First-principles data

We ran PET-OMAD-S (machine-learned potential) on Zr4AgCu [C2/m] and found that its volume is 19.7 A^3/atom.